First-principles data

Formula, Space group, System, Theory, Remark, Result
Ti2MnFe, Fm-3m, "(1 1 0) facet, thickness t = 6.2 Å", PET-OMat-S (machine-learned potential), -, surface formation energy 2.4 J m⁻²
layered lithium niobite, -, "Na substituting for Li, sublattice concentration 1/8", rMS-RPBEl, -, substitution energy 1.0 eV
IrSnSe, P21/c, "(0 0 1) facet, thickness t = 8.9 Å", HSE06, -, electron work function 4.9 eV
BaCd2, Imma, "(110) surface, 4.4 Å film", r²SCAN+rVV10+SOC, doubtful, DOS within ~0.2 eV of E_F 0.427 states/eV per atom